Simulation summary

orthorhombic Ba₂O₁₀Ta₂Te (Pbca, no. 61) | DFT (r2SCAN) | elastic shear modulus: 49.0 GPa | modulus of elasticity: 123 GPa | negative ratio of transverse to axial strain: 0.26 | D_calc: 6.78 g/cc | bulk modulus B: 82.9 GPa | universal elastic anisotropy (A_U): 0.54